1. Si(100)-(2×1) surface with one NH2 and one H per dimer and all NH2 groups aligned on one side of the row, reaction [C4H9S]* + HfCl4 → Cl* + [C4H9S]HfCl3 at a full inhibitor layer of butanethiol (bound by BuSH + NH2* → C4H9S* + NH3; 3.4 per nm²), A = 1.18 nm², P = 10 Pa: transition-state theory on r²SCAN+rVV10 (remark: not checked against measurements; the separated products may be too high; with estimated vibrations) EA (Arrhenius) for volatile product desorption at 250 °C 0.83 eV, lg(A/s⁻¹), desorption of the gaseous product, T = 250 °C 19.5, log10(k_des/s⁻¹) of the gaseous product at 250 °C 11.4
2. a-SiO2:OH (4.1 per nm²) with O-Ru(cymene)(chd·H)* from the O-H* + Ru(cymene)(chd) step, reaction Ru(cymene)(chd·H)* + H2 → Ru(chd·H)(H2)* + cymene (with further changes of bonds), A = 1.45 nm², P = 10 Pa: transition-state theory on HSE06-D3(BJ)//r²SCAN+rVV10 (remark: not checked against measurements; one patch of a glass that a learned potential made; other bonds change too; the precursor's own reaction is doubtful; the slab has a lower form; with estimated vibrations) EA (Arrhenius) for volatile product desorption at 250 °C 0.89 eV, log10(k_des/s⁻¹) of the gaseous product at 250 °C 9.0
3. hydroxylated rutile SnO2(110), with 4.7 terminal OH and 4.7 bridging OH per nm², reaction Ru(tmm)(CO)3 → Ru(tmm)(CO)2* + CO (Ru(tmm)(CO)3 = tricarbonyl(trimethylenemethane)ruthenium) at a full inhibitor layer of (dimethylamino)trimethylsilane (bound by SiMe3(NMe2) + H* → SiC3H9* + C2H7N; 2.3 per nm²), less one molecule per cell,, A = 1.29 nm², P = 10 Pa: transition-state theory on optB88-vdW//r²SCAN+rVV10 (remark: not checked against measurements; sensitive to the slab's thickness; with estimated vibrations) EA (Arrhenius) for volatile product desorption at 250 °C 0.10 eV, log10(k_des/s⁻¹) of the gaseous product at 250 °C 12.2
4. amorphous HfO2 with 6.7 OH per nm², reaction O-H* + SiH3Cl → O-SiH3* + HCl, 1.19 nm² cell, gas at 10 Pa: transition-state theory on rev-vdW-DF2//r²SCAN+rVV10 (remark: not checked against measurements; one patch of a glass that a learned potential made; other bonds change too) EA (Arrhenius) for volatile product desorption at 250 °C 0.27 eV, log10(k_des/s⁻¹) of the gaseous product at 250 °C 12.6
5. a-WO3 with 4.1 OH/nm² (W native oxide model), reaction O-H* + MoCl5 → O-MoCl4* + HCl at a full inhibitor layer of acetic acid (bound by AcOH + OH* → C2H3O2* + H2O; 3.4 per nm²), A = 1.46 nm², P = 10 Pa: transition-state theory on optB88-vdW//r²SCAN+rVV10 (remark: not checked against measurements; a product has no bond to the surface, and might desorb; a surface atom is drawn up, over an unknown barrier; may be too low, as electrons probably enter the slab's coarsely sampled conduction band; one patch of a glass that a learned potential made; with estimated vibrations) EA (Arrhenius) for volatile product desorption at 400 °C 0.30 eV, log10(k_des/s⁻¹) of the gaseous product at 400 °C 12.5
6. TiN(111), with a full layer of NH in the places of the next N, reaction Ru(tmm)(CO)3 → Ru(tmm)(CO)2* + CO (Ru(tmm)(CO)3 = tricarbonyl(trimethylenemethane)ruthenium), 0.93 nm² cell, gas at 10 Pa: transition-state theory on optB88-vdW//r²SCAN+rVV10 (remark: not checked against measurements; a product has no bond to the surface, and might desorb) EA (Arrhenius) for volatile product desorption at 250 °C 0.17 eV, log10(k_des/s⁻¹) of the gaseous product at 250 °C 12.3
7. clean (111) surface of copper, reaction [C5HF6O2]* + Ru(tmm)(CO)3 → [C5HF6O2]Ru(tmm)(CO)2* + CO (Ru(tmm)(CO)3 = tricarbonyl(trimethylenemethane)ruthenium) at a full inhibitor layer of hexafluoroacetylacetone (enol) (bound by Hhfac → C5HO2F6* + ½ H2; 2.7 per nm²), A = 1.48 nm², P = 10 Pa: transition-state theory on optB88-vdW//r²SCAN+rVV10 (remark: not checked against measurements; the separated products may be too high; with estimated vibrations) EA (Arrhenius) for volatile product desorption at 250 °C 0.23 eV, log10(k_des/s⁻¹) of the gaseous product at 250 °C 12.3
8. Ru(0001) surface covered by disordered RuO2 with 3.8 OH/nm² (Ru native-oxide model), reaction Ru(EtCp)2 → C14H17Ru* + H* (by C-H scission, and then H2O leaves to the gas; Ru(EtCp)2 = bis(ethylcyclopentadienyl)ruthenium) at a full inhibitor layer of pyridine (bound by pyridine → pyridine*; 1.9 per nm²), less one molecule per cell,, A = 1.57 nm², P = 10 Pa: transition-state theory on rev-vdW-DF2//r²SCAN+rVV10 (remark: not checked against measurements; its electronic state is in doubt; one patch of a glass that a learned potential made; with estimated vibrations) EA (Arrhenius) for volatile product desorption at 250 °C 0.74 eV, log10(k_des/s⁻¹) of the gaseous product at 250 °C 6.2